Calculated properties

formula	symmetry	case	functional	remark	result
ScGe2GaSe5	P3m1	-	r²SCAN	-	density of states within about 0.2 eV of the Fermi level 0.318 states/eV per atom
TiCuAl4	P4/mmm	-	r²SCAN	-	volume 18.0 Å³ per atom
CoFeSb	No. 129	-	r2SCAN+rVV10	-	volume 15.6 Å³ per atom
Ba2HfSe4	I4/mmm	+0.5% biaxial strain in the (001) plane	HSE	-	lattice constant a 5.192 Å; lattice constant c 16.32 Å; density 5.805 g/cm³; mean distance to the nearest neighbour 2.787 Å; shortest distance from Se to its first shell of neighbours 2.596 Å; longest distance from Se to its first shell of neighbours 2.675 Å
Sr2ScNbO6	R-3	-	r2SCAN+D3(BJ)-ATM	-	volume 13.0 Å³ per atom
WRuCo2	No. 123	-	r²SCAN	without LO-TO splitting	top optical phonon 259 cm⁻¹
RhPt3	No. 47	-	r2SCAN+rVV10	-	density of states within about 0.2 eV of the Fermi level 1.770 states/eV per atom; mean Fermi velocity 3.263 10⁵ m/s
V3As	No. 223	lattice parameters set to V3P values	SevenNet-0 (machine-learned potential)	without LO-TO splitting	top optical phonon 265 cm⁻¹